{"compound": "ordered AgGa0.5Al0.5Se2", "space_group": "I-4", "method": "PBE+D3", "remark": "doubtful: it includes the strain energy of another functional's geometry", "formation energy [eV per atom]": -0.6}
{"compound": "AgCu3Ni2Al2", "space_group": "Pmm2", "method": "SevenNet-l3i5 (machine-learned potential)", "formation energy [eV per atom]": -0.2}
{"compound": "ZrTiNbN3", "space_group": "P3m1", "method": "r2SCAN+rVV10", "formation energy [eV per atom]": -1.7}
{"compound": "CrS2", "space_group": "I-42d", "method": "DFT-PBE", "formation energy [eV per atom]": -0.4}
{"compound": "ordered ZnSe0.5Te0.5", "space_group": "P3m1", "method": "DFT (r2SCAN)", "remark": "doubtful: it includes the strain energy of another functional's geometry", "formation energy [eV per atom]": -0.7}
{"compound": "Na2SiO3", "space_group": "Cmc21", "method": "DFT (r2SCAN)", "remark": "doubtful: it includes the strain energy of another functional's geometry", "formation energy [eV per atom]": -2.6, "observed": "formation enthalpy = -363 kcal/mol (298 K)"}
{"compound": "L12 Ni3Pt", "space_group": "Pm-3m", "method": "DFT-PBE", "formation energy [eV per atom]": -0.1}
{"compound": "Hf2ZrCBN", "space_group": "Pc", "system": "superlattice with a 2 + 2 repeat", "method": "PET-OMat-S (machine-learned potential)", "formation energy [eV per atom]": -1.1}
{"compound": "TiSnSe4", "space_group": "I-4", "system": "1 + 1 superlattice", "method": "LAK", "remark": "doubtful: it includes the strain energy of another functional's geometry", "formation energy [eV per atom]": -0.7}
{"compound": "ordered AlSb0.5As0.5", "space_group": "P-4m2", "system": "superlattice with a 1 + 1 repeat", "method": "PET-MAD-S 1.6 (machine-learned potential)", "formation energy [eV per atom]": -0.4}
{"compound": "TaVNb2N4", "space_group": "Pmm2", "system": "superlattice with a 1 + 1 repeat", "method": "AM05", "formation energy [eV per atom]": -1.5}
{"compound": "AlCNi3", "space_group": "Pm-3m", "method": "optB88-vdW", "remark": "doubtful: it includes the strain energy of another functional's geometry", "formation energy [eV per atom]": -0.2}
{"compound": "Y2TlInO2Se2", "space_group": "Pmm2", "system": "superlattice with a 1 + 1 repeat", "method": "MACE-MPA-0 (machine-learned potential)", "formation energy [eV per atom]": -1.7}
{"compound": "ordered Sn0.5Ge0.5O2", "space_group": "P-421m", "method": "SCAN", "remark": "doubtful: it includes the strain energy of another functional's geometry", "formation energy [eV per atom]": -1.8}
{"compound": "ordered Zr0.5Ti0.5CrN2", "space_group": "P4/mmm", "system": "superlattice with a 1 + 1 repeat", "method": "TPSS", "remark": "doubtful: it includes the strain energy of another functional's geometry", "formation energy [eV per atom]": -1.1}
{"compound": "La2Y2SbBi3", "space_group": "P4/mmm", "system": "superlattice with a 1 + 1 repeat", "method": "PET-OMAD-S+D3(BJ) (machine-learned potential)", "formation energy [eV per atom]": -0.9}